Computed values

MgTiIrZn (space group F-43m) was studied in LAK, where its reflectivity at 589 nm equals 54.60 %, its index of refraction n for 589 nm light equals 3.834, its extinction coefficient at 589 nm equals 3.227, its index of refraction n for 193 nm light equals 1.109 and its extinction coefficient at 193 nm equals 2.202.
Within DFT (PBEsol), Ta4CoNi (space group Cmme) (1 + 1 superlattice) is found to have a reflectivity at 589 nm of 60.69 % and an index of refraction n for 193 nm light of 1.597.
ordered Hg0.75Zn0.25S0.5Te0.5 (space group P3m1) was studied in TASK, where its reflectivity at 589 nm equals 24.93 %, its index of refraction n for 589 nm light equals 2.938, its extinction coefficient at 589 nm equals 0.382, its index of refraction n for 193 nm light equals 2.160 and its extinction coefficient at 193 nm equals 1.101.
TiSeS (space group Imma) (superlattice with a 1 + 1 repeat) was studied in DFT (PBEsol), where its reflectivity at 589 nm equals 37.50 %, its index of refraction n for 589 nm light equals 2.281, its extinction coefficient at 589 nm equals 1.958, its index of refraction n for 193 nm light equals 0.955 and its extinction coefficient at 193 nm equals 1.620.
Within DFT (r2SCAN), Pd5Sn (space group Cmmm) is found to have a reflectivity at 589 nm of 61.73 %, an index of refraction n for 589 nm light of 2.311, an extinction coefficient at 589 nm of 3.632 and an extinction coefficient at 193 nm of 1.641.
UCo4Sn (space group F-43m) was studied in DFT (PBEsol), where its reflectivity at 589 nm equals 62.35 %, its index of refraction n for 589 nm light equals 3.652, its extinction coefficient at 589 nm equals 4.143, its index of refraction n for 193 nm light equals 1.346 and its extinction coefficient at 193 nm equals 2.392.
ordered Hg0.75Zn0.25Se0.5Te0.5 (space group P3m1) was studied in DFT (PBEsol), where its reflectivity at 589 nm equals 33.91 %, its index of refraction n for 589 nm light equals 3.541, its extinction coefficient at 589 nm equals 0.899, its index of refraction n for 193 nm light equals 1.602 and its extinction coefficient at 193 nm equals 2.076.
Within DFT (PBEsol), full-Heusler VRu2Si (remark: not the ground state) is found to have a reflectivity at 589 nm of 58.05 %, an index of refraction n for 589 nm light of 6.074, an extinction coefficient at 589 nm of 2.807 and an index of refraction n for 193 nm light of 1.196.